Calculated properties

RbAg2I3 [Pmn21] by r2SCAN+rVV10 => ΔE_f -0.70 eV per atom
ZnThF6 [R-3m] by HSE06, on the structure from r2SCAN => ε_∞ (HSE06) 2.74
CdCl2-type manganese dichloride, temperature: 300 by r2SCAN+U+rVV10 => relative weight of four-phonon processes in the scattering of heat-conducting phonons at 300 K (r2SCAN+U Boltzmann transport) 10.0 %, thermal-conductivity-weighted median phonon mean free path Λ_50 at 300 K (Boltzmann transport, r2SCAN with Hubbard U) 15.3 nm
ordered W₀.₇₅Mo₀.₂₅ [Pm3̄n], (321) slab by r2SCAN meta-GGA => specific surface energy 3.64 J/m^2
KCaAg₈Au₂ [Pmmm] by GGA-PBEsol => net spin moment 0.00 μ_B/atom
ScPtZn [Cmcm] by r2SCAN meta-GGA => bulk modulus 133 GPa
Lu₂Y₂C₃ [I2₁3], temperature: 600, bands: hse06, carriers: holes, doping: 19 by AMSET without the carriers' screening of phonons (r2SCAN's bands fitted to HSE06's, with spin-orbit coupling) => AMSET-predicted Seebeck coefficient α at n_h = 10¹⁹ cm⁻³ and T = 600 K 328 μV/K, AMSET power factor S²σ at optimal hole doping at 600 K 21.2 μW/(cm K²), maximum p-type power factor along the best axis at 600 K from AMSET 21.2 μW/(cm K²), thermoelectric power factor (PF) anisotropy ratio, best/worst axis, with hole doping optimized for the best axis (AMSET, T = 600 K) 1.0, p-type zT_max at 600 K for an assumed κ_lat 0.72
Y2Zn15Al2 [R-3m] by phonons alone in PBEsol, at 300 K => electron mean free path λ (300 K) 14.8 nm
MgTi3N4 [Pm-3m] by r2SCAN meta-GGA => degree of current spin polarization (negative when minority-spin dominated) 0.00 %, minimum plasma energy ħω_p over all directions 5.61 eV, plasma frequency maximized over polarization directions 5.61 eV, resistivity–mean free path product 11.0 10⁻¹⁶ Ω m², ρ_0λ along the optimal transport axis 11.0 10⁻¹⁶ Ω m², resistivity times electron mean free path along the axis where the product is largest 11.0 10⁻¹⁶ Ω m²
CaMnAlF₇ [P2/m] by GGA-PBEsol => shear modulus μ 31 GPa, Young's modulus (Y) 80 GPa
Sm₃Cu₂O₆ [I4/mmm] by r2SCAN, from the optical spectrum => plasma frequency of the conduction electrons 2.92 eV
LiCuTe [I4̄c2], (001) slab by r2SCAN meta-GGA => specific surface energy 0.33 J/m^2
Mn5Fe3Si16 [Cm] by r2SCAN meta-GGA => bulk modulus 168 GPa
HgBe₂Te₃ [Imm2], (010) slab by r2SCAN meta-GGA => specific surface energy 0.27 J/m^2
K₂HgZn₂GeTe₆ [C2/c] by r2SCAN+rVV10 => ρ 5.14 g/cm^3, decomposition energy (negative if stable) 29 meV/atom, E_coh 2.66 eV per atom
Mg₅O₄(O₂) [I4/mmm] by r2SCAN meta-GGA => atomic volume 9.7 Å3/atom
Sr₂CdH₄F₂ [I4/mmm] by r2SCAN meta-GGA => atomic volume 13.4 Å3/atom
Ag₄Au₃Cd₄ [Immm] by r2SCAN meta-GGA => bulk modulus 102 GPa
Re₂OsB₆ [P6₃/mmc] by r2SCAN meta-GGA => net spin moment 0.00 μ_B/atom
TiGeO₄ [Cmmm] by r2SCAN meta-GGA => clamped-ion dielectric permittivity ε(∞) 5.38, lowest Γ-point optical vibrational wavenumber 117 1/cm, wavenumber of the highest vibrational mode at the Brillouin zone center with TO–LO splitting 826 1/cm, lowest polar phonon frequency 117 1/cm, Δn(0) 5.64
YScB2N4 [R-3m] by an optimally tuned hybrid (PBE-based, with a spin-orbit correction) => offset of the lowest direct gap above the band gap, calculated with the optimally tuned hybrid 0.58 eV
Si(SeO₃)₂ [P4₂/m], (100) slab by r2SCAN+rVV10 => specific surface energy 0.10 J/m^2
Ba₄InO [Cmcm], (010) slab by r2SCAN+rVV10 => E_vac − E_F 2.30 eV
Rb₅TaTl₂As₄ [Pnma] by r2SCAN+rVV10 => ΔE_f -0.58 eV per atom